compound & space group & system & functional & remark & result \\
\hline
LaPdIrGe$_{2}$ (lanthanum palladium iridium germanide) & I$\bar{4}$m2 & - & DFT-r2SCAN & - & product of resistivity and electron mean free path along the c direction 15.59 10⁻¹⁶ Ω m² \\
BaCo$_{2}$As$_{2}$ (barium cobalt arsenide) & Fmmm & - & BLYP & - & DOS within ~0.4 eV of E$_{F}$ 0.859 states/eV per atom \\
NiCuTe & F-43m & -1% biaxial strain in the (001) plane & DFT (LDA) & - & average volume per atom 15.9 A^3/atom \\
intermetallic Ba$_{4}$AgZn & P4/mmm & - & DFT-PBEsol & - & average volume per atom 40.3 A^3/atom \\
FHOZn & Pnma & - & SevenNet-l3i5 (machine-learned potential) & without LO-TO splitting & highest Γ-point phonon frequency 3531 cm-1 \\
BeCd$_{3}$S$_{3}$Te & R3m & - & PBEsol+D3 & - & Voigt–Reuss–Hill shear modulus 21.31 GPa; VRH-averaged elastic modulus E 57.71 GPa; c$_{11}$ 94.62 GPa; c$_{12}$ 46.77 GPa; c$_{13}$ 50.04 GPa \\
Ag$_{2}$BaGeSSe$_{3}$ & P1 & - & r2SCAN+D3(BJ) & - & directional harmonic mean hole mass ⟨1/m$_{h}$*⟩⁻¹ 0.428 mₑ \\
RbCaSbBr6 & P312 & - & DFT (LDA) & doubtful: it relaxed to a cell whose proportions differ from the given one's by over 8% & E$_{form}$ -1.76 eV per atom \\
Sr2ScRuO6 & Fm-3m & fixed Ba2ScRuO6 cell & DFT-HSE06 & without LO-TO splitting & highest Γ-point phonon frequency 785 cm-1 \\
Ca$_{2}$Ga$_{3}$Si (calcium gallium silicide) & Cm & - & PET-OMAD-S (machine-learned potential) & without LO-TO splitting & highest Γ-point phonon frequency 252 cm-1 \\
VMo$_{2}$AlC$_{2}$ (vanadium molybdenum aluminum carbide) & P6$_{3}$/mmc & - & DFT-PBEsol & - & lowest Γ-point phonon frequency excluding acoustic modes (imaginary reported as negative) 60.91 cm-1; phonon contribution to the basal-plane electrical resistivity at 300 K 21.49 μΩ·cm; c-axis electron-phonon resistivity at 300 K 77.17 μΩ·cm; electron-phonon coupling strength λ 0.539; electron mean free path (EMFP) at 300 K 4.097 nm \\
HfSn$_{2}$PtS$_{8}$ (hafnium tin platinum sulfide) & C2/m & - & DFT-HSE06 & - & minimum distance from Sn to its nearest neighbors 2.550 Å; largest Sn–ligand distance in the first coordination shell 2.585 Å \\